First-principles data

According to DFT (PBEsol), Ga4Al3PAs6 (R3m) has a computed smallest valence-to-conduction band gap at the same k-point of 0.877 eV.

According to HSEsol, Au2SbAsS4 (P1) (-2% biaxial strain in the (010) plane) has a computed smallest valence-to-conduction band gap at the same k-point of 2.208 eV.

At the hybrid DFT (HSE06) level, NaCdIrH6 (F-43m) shows a computed smallest valence-to-conduction band gap at the same k-point of 5.148 eV.

According to DFT (PBEsol), ScTaO4 (C2/m) has a computed smallest valence-to-conduction band gap at the same k-point of 4.127 eV.